At the r2SCAN+rVV10//rev-vdW-DF2 level, SiH3 on the (321) surface of molybdenum (remark: the same calculation in rev-vdW-DF2 missed its lab check) shows a formation energy (against SiH4(g) and H2(g)) of -2.74 eV.
At the r2SCAN+rVV10 level, atomic O adsorbed on α-cristobalite SiO2(101) with 4.9 F per nm² (coverage of 0.61 nm⁻²) (remark: a bond of the surface opens) shows a deformation energy of the surface of 3.70 eV, an interaction energy of the deformed adsorbate and surface of -4.78 eV, a nonlocal dispersion term of the adsorption energy of -0.09 eV, a zero-point energy change on adsorption of 0.10 eV and a highest harmonic wavenumber of the adsorbate of 968 cm-1.
According to DFT-LDA, an antiparallel bilayer of WSi2N4 on MoSi2N4 in AbBcBbA CbBaBbC stacking (bottom-up stacking notation, uppercase anions, strained into a commensurate 1×1 cell) (remark: not checked against measurements) has a valence band maximum relative to the vacuum above of -5.357 eV and a conduction band minimum relative to the vacuum above of -3.826 eV.
At the transition-state theory on HSE06-D3(BJ)//r2SCAN+rVV10 level, the reaction O-H* + WCl5 → O-WCl4* + HCl at a full inhibitor layer of acetic acid (bound by AcOH + OH* → C2H3O2* + H2O; 5.4 per nm²), less one molecule per cell, on amorphous Al2O3 with 7.2 OH per nm² (1.11 nm² cell, gas at 10 Pa) (remark: not checked against measurements; from a constrained structure, not a true saddle; one patch of a glass that a learned potential made; the reference layer relaxed to a lower form; the slab has a lower form; with estimated vibrations) shows a log10 of the net rate per site in s⁻¹, ignoring competing reactions (250 °C) of -16.1, a log10 of the net rate per site in s⁻¹, ignoring competing reactions (400 °C) of -11.7 and a log10 of the net rate per site in s⁻¹, ignoring competing reactions (550 °C) of -9.6.
At the B2GP-PLYP-D3(BJ)//ωB97X-D3(BJ) level, the gas-phase ion-pair formation e⁻ + Cr(acac)3 → Cr(acac)2⁺ + acac⁻ + e⁻ (acac: acetylacetonato) (remark: not checked against measurements) shows a thermochemical threshold energy at 0 K of 7.15 eV.
According to r2SCAN meta-GGA, a peroxide O-O dimer (self-trapped holes, defect charge +2) in amorphous In-Ga-O (1:5 In:Ga) (charge +2, as a peroxide ion, with O bonded to Ga at 1.91 Å, In at 2.16 Å, In at 2.60 Å, and O bonded to In at 2.12 Å, In at 2.32 Å) (remark: a learned potential made the glass; the holes would rather be in the valence band) has a O-O bond length of 1.526 Å, a highest harmonic wavenumber of the defect's atoms, with the host held of 839 cm-1 and a mean Bader charge of that O of -0.72 e.
At the PBEsol on r2SCAN+rVV10 geometries level, a free-standing Hf0.5Zr0.5O2 slab (parent phase: tetragonal P42/nmc, orientation: (110), cation layers: 4) (indexed with a = 3.6 Å, b = 3.6 Å, c = 5.2 Å, alternating Hf/Zr layers, coverage of 2 H2O per 26 Å² surface cell on each side) (remark: the same calculation in r2SCAN+rVV10 missed its lab check) shows a surface energy (mean of both faces, relative to the crystal and free H2O at 0 K) of -0.31 J/m2.
At the PBE0-D3(BJ) on r2SCAN+rVV10 geometries level, the reaction Si-O + H2O → Si-OH + H-O of one molecule with one Si-O bond in amorphous phase of Y2Si2O7 (attack at Si with 4 O nearest neighbors, breaking a typical 1.62 Å bond to O, which has 1 Si and 2 Y neighbors and bond angles of 96° and 122° with that bond) (remark: a learned potential made the glass) shows a calculated gap of the cell at Γ (before the molecule comes) of 6.87 eV.
According to PBE0-D3(BJ)//ωB97X-D3(BJ), the gas-phase dissociative ionization e⁻ + Ir(hfac)(CO) → Ir(hfac)⁺ + CO + 2 e⁻ (hfac: hexafluoroacetylacetonato) (remark: not checked against measurements) has a thermochemical threshold energy at 0 K of 11.00 eV.
At the ωB97X-D3(BJ) level, gaseous CF3CH2CH3 (name: 1,1,1-trifluoropropane) shows a C-H bond length of 1.091 Å, a shortest C-C bond length of 1.510 Å, a longest C-C bond length of 1.525 Å and a C-F bond length of 1.349 Å.
At the r2SCAN ΔSCF level, an O atom (neighbours Ga at 1.82 Å (which has 4 O), Zn at 1.90 Å (4 O), Zn at 2.05 Å (4 O); 2.6 Å from the defect) at interstitial H (charge -1; as H on metal; nearest metals In at 1.8 Å, In at 1.9 Å, Ga at 3.1 Å, Ga at 3.2 Å and Zn at 3.4 Å) in InGaZnO4 (amorphous) (remark: not checked against measurements; a learned potential made the glass; usually not the lowest form at this charge; includes a lasting rearrangement of the glass; without the cell's charged background, about 0.2 eV higher per unit of positive charge) shows a core-level O 1s binding-energy shift (relative to its element's mean in the defect-free film) of -0.12 eV.
According to r2SCAN-D4/SMD//B3LYP-D4, the reaction in which HF2⁻ cleaves the Hf–N bond of Hf(OH)3-NHHf(OH)3, a model fragment of an oxidised hafnium nitride surface, in an aqueous medium (1 M etchant, 3 more waters treated explicitly, bond from the metal to the incoming group forms first) (remark: this method missed its lab check; includes the metal's uptake of water; the metal may hold too few waters; forms with a further bridge, which can be much lower, were left out) has a Gibbs energy of the reactant complex relative to the separated reactants (25 °C) of -151.7 kJ/mol, a Gibbs energy of the first transition state relative to the separated reactants (Hf-F forms, 25 °C) of -135.1 kJ/mol, a Gibbs energy of the intermediate relative to the separated reactants (with the bond whole and a new group other than water on the metal, 25 °C) of -197.2 kJ/mol, a Gibbs energy of the second transition state relative to the separated reactants (Hf-N breaks, 25 °C) of -147.6 kJ/mol and a Gibbs energy of the product complex relative to the separated reactants (25 °C) of -262.3 kJ/mol.
At the r2SCAN-D4//ωB97X-D3(BJ) level, the gas-phase dissociation pyrazole → C3H3N2 (SMILES C1=C[N]N=C1) + H (remark: not checked against measurements) shows a bond dissociation energy at 0 K of 4.56 eV.
At the r2SCAN meta-GGA level, off-center substitutional Cl at the Os site in tetragonal Os2Al3 (I4/mmm) shows a relaxation volume (245-site supercell) of 11.2 Å³, a distance from the defect atom to the nearest Al atom of 2.32 Å, a displacement of the Cl defect atom from the center of its site of 0.68 Å and a Bader charge of the Cl defect atom of -1.18 e.
At the HSE06 on r2SCAN+rVV10 geometries level, perovskite SrHfO3 with 2 Ta for Hf and 1 Sr vacancy in 8 formula units (lowest arrangement found, stress-free, space group P1) (remark: not checked against measurements) shows a calculated band gap of 5.19 eV.
At the optB88-vdW//rev-vdW-DF2 level, the surface reaction AlCl2F* → AlClF* + Cl* on the Al-terminated γ-TiAl(110) surface (remark: this method puts whole depositions too far uphill) shows a reaction energy (each species adsorbed separately) of 0.26 eV.